Simulation summary

Q: What does r²SCAN+rVV10 on rescaled r²SCAN geometries give for the P interstitial in NbSi<sub>2</sub> (P6<sub>2</sub>22) (in equilibrium with PH<sub>3</sub> and H<sub>2</sub> at 1 bar each, compound phases excluded) (remark: not checked against measurements)?
A: The log₁₀ solubility of P (P/host atomic ratio) at 100 °C is -37.5, the log₁₀ solubility of P (P/host atomic ratio) at 400 °C is -20.7 and the log₁₀ solubility of P (P/host atomic ratio) at 800 °C is -12.8.

Task: estimate the r²SCAN result for the P interstitial in HfN (Fm-3m) (P kicks out one N and occupies its site, P2 partial pressure of 1 bar, neglecting compound formation) (remark: not checked against measurements; the small cell strains the interstitial, raising its energy).
Answer: log₁₀ solubility of P (P/host atomic ratio) at 100 °C -76.0, log₁₀ solubility of P (P/host atomic ratio) at 400 °C -44.2 and log₁₀ solubility of P (P/host atomic ratio) at 800 °C -29.4

Q: What does RPBE on rescaled r²SCAN geometries give for the P interstitial in Ti (P6<sub>3</sub>/mmc) (in equilibrium with PH<sub>3</sub> and H<sub>2</sub> at 1 bar each, compound phases excluded) (remark: not checked against measurements; beyond the dilute limit, so only a formal value)?
A: The log₁₀ solubility of P (P/host atomic ratio) at 100 °C is 12.3, the log₁₀ solubility of P (P/host atomic ratio) at 400 °C is 7.1 and the log₁₀ solubility of P (P/host atomic ratio) at 800 °C is 4.8.

Q: What does r²SCAN+rVV10 on rescaled r²SCAN geometries give for the P–vacancy complex in Ta (Im-3m) (vacancies in thermal equilibrium, PH<sub>3</sub> and H<sub>2</sub> partial pressures of 1 bar each, neglecting compound formation) (remark: not checked against measurements; beyond the dilute limit, so only a formal value)?
A: The log₁₀ solubility of P (P/host atomic ratio) at 100 °C is 13.3, the log₁₀ solubility of P (P/host atomic ratio) at 400 °C is 8.1 and the log₁₀ solubility of P (P/host atomic ratio) at 800 °C is 5.9.